- interstitial N at the coincidence interface of tetragonal MoSi2(110) with β-Si3N4(0001), one solute atom per 0.53 nm², matched at 3:1 surface cells, rotated by 29.9°, Si3N4 strained by 3.1% and 2.8%: r²SCAN (remark: not checked against measurements; an idealized interface, with no sites tried inside the Si3N4) minimum segregation energy over all sites, referenced to an interstitial site in bulk MoSi2 (negative = attractive) -3.78 eV
- interstitial C at the metastable form of the coincidence interface of tetragonal MoSi2(110) with O-terminated α-quartz SiO2(0001), interfacial solute density of one atom per 1.59 nm², 9:7 surface cells in coincidence at 19°, SiO2 side strained by 4.4% and 4%: RPBE (remark: not checked against measurements; an idealized interface, with no sites tried inside the SiO2; the partner has distorted; the clean interface may be only metastable) minimum segregation energy over all sites, referenced to an interstitial site in bulk MoSi2 (negative = attractive) -4.10 eV
- interstitial N atom at the (211) twin interface of MoSi2 (C11b), solute coverage of one atom per 0.85 nm²: r²SCAN (remark: not checked against measurements) minimum segregation energy over all sites, referenced to an interstitial site in bulk MoSi2 (negative = attractive) -2.26 eV
- interstitial C at the coincidence interface of tetragonal MoSi2(110) with Ta-terminated WC-type TaN(0001), one solute atom per 0.71 nm², matched at 4:9 surface cells, rotated by 0.1°, TaN strained by 2.8% and 2.5%: RPBE (remark: not checked against measurements; an idealized interface, with no sites tried inside the TaN) minimum segregation energy over all sites, referenced to an interstitial site in bulk MoSi2 (negative = attractive) -3.87 eV
- t-MoSi2(110)/Si-terminated 3C-SiC(111) coincidence interface containing interstitial C, interfacial solute density of one atom per 0.71 nm², 4:9 surface cells in coincidence at 0.1°, SiC side strained by -2% and -2.3%: GGA-PBEsol (remark: not checked against measurements; an idealized interface, with no sites tried inside the SiC) minimum segregation energy over all sites, referenced to an interstitial site in bulk MoSi2 (negative = attractive) -4.08 eV